DFT results

* H:Si(100)-2×1 with both atoms of every dimer singly terminated, reaction Si-H* + AlMe3 → Si-Me* + AlHMe2 (ligand's swap with surface hydrogen), simulation box cross-sectional area: 1.18 nm2: rev-vdW-DF2//r2SCAN+rVV10 (remark: not checked against measurements) adsorption energy before reaction (negative if bound) -0.50 eV, reaction energy (from the separated reactants to the separated products) 0.01 eV, reaction energy (from the separated reactants to the separated products, at the best site found) -0.04 eV, reaction energy (from the separated reactants to the adsorbed products, before desorption) -0.51 eV, desorption energy of the gaseous product 0.53 eV
* Ge(111) with one H bonded to every outermost Ge atom, etch step (*Ge)SiH2(OH) + H(g) → *Ge• + SiH3(OH)(g) (H• breaking the last Si-Ge back bond, from the Si side), periodic surface cell, 1.25 nm² in area: HSE06-D3(BJ)//r2SCAN+rVV10 (remark: not checked against measurements) adsorption energy before reaction (negative if bound) 0.00 eV, reaction energy (from the separated reactants to the separated products) -0.94 eV, reaction energy (from the separated reactants to the adsorbed products, before desorption) -1.29 eV, desorption energy of the gaseous product 0.35 eV
* α-cristobalite SiO2(101) surface with a single-silanol density of 4.9 nm⁻², reaction Sn-O-H* + HfCl4 → Sn-O-HfCl3* + HCl (next cycle's ligand exchange; following O-H* + SnCl4 → O-SnCl3* + HCl and then O-SnCl3* + H2O → O-SnCl2(OH)* + HCl and then O-SnCl2(OH)* + H2O → O-SnCl(OH)2* + HCl and then O-SnCl(OH)2* + H2O → O-Sn(OH)3* + HCl; the grafted Sn is bonded to one O and one OH of the surface), slab model with a 1.63 nm² lateral cell: RPBE//r2SCAN+rVV10 (remark: not checked against measurements; the starting surface has a lower form) adsorption energy before reaction (negative if bound) -0.66 eV
* AlN(0001) surface with spectator H adatoms away from the reaction site, reaction InCH3(g) + NH2* → NH(InH(CH3))* (insertion in a surface bond) at a surface Al atom, H on 3 of every 4 surface atoms, including a neighbouring Al, 1.00 nm² slab cell: r2SCAN+rVV10 (remark: not checked against measurements; the surface rearranged as it relaxed) adsorption energy before reaction (negative if bound) -2.56 eV, reaction energy (from the separated reactants to the product) -1.53 eV